First-principles data

## amorphous silicon barium zirconium oxynitride (Ba/(Si+Ba+Zr) = 0.31, Zr/(Si+Ba+Zr) = 0.13, N/(N+O) = 0.14)
DFT-r2SCAN results
remark: a learned potential made the glass
ε(0): 10.6